DFT results

| crystal | symmetry | system | theory | remark | result |
|---|---|---|---|---|---|
| Ba1 Mn1 S4 Y1 | No. 11 | neutral yttrium on the manganese site, 28-atom cell | PBEsol+DMFT | - | highest long-lived on-site d-electron moment in the paramagnetic (PM) phase 3.750 μB; largest instantaneous d-shell magnetic moment 3.887 μB |
| Ge4 Mo1 Nb1 | No. 12 | - | DFT (r2SCAN) | - | lattice parameter along the a axis 8.998 Å; lattice parameter b 3.346 Å; c 6.715 Å; crystal density 8.483 g/cm3; mean NN distance 2.718 Å; angle between the a and c axes of the conventional cell 111.8 ° |
| PbO | P63mc | sheet, 2 layers | TASK | - | effective mass of electrons 0.60 m_e |
| Co1 Ni2 Pd1 | No. 119 | - | PET-OMat-S (machine-learned potential) | - | bulk modulus K 172 GPa |
| Ga2 Pd1 Ru1 | - | (110)-oriented film, about 9 Å thick, with In for the outermost Ga | HISS | - | work function 4.42 eV |
| Al1 Fe3 Ge1(10-11) surface | No. 166 | 4.2 Å film | MACE-MPA-0 (machine-learned potential) | - | surface energy γ 1.61 J m⁻² |
| Fe4 Sn6 Y1 | - | (001)-oriented film, about 9 Å thick (on the ordered crystal's own axes) | DFT (r2SCAN) | doubtful | work function 4.67 eV |
| Ag4ZnIn2 | C2/m | (100) surface, 11.9 Å film | r2SCAN+SOC | doubtful | electronic density of states near the Fermi level (within about 0.2 eV) 0.409 states/eV per atom |
| Cu4 Nb3 Ti4 W1 | No. 107 | - | DFT (LDA) | doubtful: it includes the strain energy of another functional's geometry | E_mix (ref. TiWCu and TiNbCu, both P4/nmm) -1.058 meV per atom |
| Cr1 P1 S3 Te1 | - | chromium-site manganese in a sheet, 1 in 6 | DFT (LDA) | - | net spin magnetic moment per cell 17 μB; largest single-site spin moment (m_max) 2.873 μB |
| Mo1 Rh1 Zr2 | No. 123 | molybdenum-site lead, 1 in 8 | DFT (PBEsol) | - | electronic density of states near the Fermi level (within about 0.4 eV) 0.786 states/eV per atom |
| Ag1 Cu5 P1 | No. 123 | phosphorus-site tellurium, 1 in 4 | DFT (PBEsol) | - | electronic density of states near the Fermi level (within about 0.4 eV) 0.345 states/eV per atom |
| Ga1 In3 S1 Se3 | No. 26 | two-dimensional structure, 1 layer | HISS | - | calculated minimum direct energy gap 2.860 eV |
| F3 Fr1 Pb1 | No. 161 | lead-site indium, 1 in 6 | DFT (r2SCAN) | - | substitution energy 0.85 eV |
| Fe1 In1 Zr2 | No. 123 | - | MACE-MPA-0 (machine-learned potential) | - | Voigt–Reuss–Hill shear modulus 26.34 GPa; VRH Young's modulus 72.89 GPa; elastic stiffness c11 171.9 GPa; elastic stiffness c12 51.22 GPa; elastic stiffness c13 86.47 GPa; elastic stiffness c33 148.4 GPa |
| Ba3 Ge2 Si2 | No. 71 | - | N12 | - | electronic density of states near the Fermi level (within about 0.4 eV) 0.625 states/eV per atom |